Q: What does r²SCAN with a full core hole give for an O atom (neighbours Ga at 1.83 Å (which has 5 O), Ga at 1.85 Å (4 O), Zn at 1.99 Å (4 O)) in amorphous gallium zinc oxide with an atomic Ga:Zn ratio of 2:1 (pristine structure from quench run 4, 1 eV line broadening, absolute energy scale set by the measured peak of ZnO) (remark: not checked against measurements; a learned potential made the glass)?
A: The X-ray absorption cross-section σ at O K-edge peak 1 of 3 is 0.97 Mb, the O K-edge XANES peak height (absolute cross section, 2nd of 3 peaks) is 1.17 Mb and the σ_abs at the 3rd of 3 O K-edge peaks is 0.43 Mb.

Task: estimate the r2SCAN result for molybdenum at the coincidence-lattice interface between Ir(111) and the N-terminated (000-1) face of wurtzite-structure AlN (areal solute density 1/0.77 nm⁻², commensurate 4:3 surface cells, θ = 30°, ε(AlN) = 1%, 1%) (remark: this method missed its lab check; an idealized interface, with no sites tried inside the AlN; the fracture surfaces are metastable; includes a transfer of charge that parted faces wouldn't have).
Answer: solute-induced change in the work of separation per solute atom in the Rice-Wang model, solute on the AlN side after fracture (negative = embrittling) -0.15 eV and solute effect on work of separation, ΔW_sep per unit area, solute on the AlN cleavage surface -0.03 J m⁻²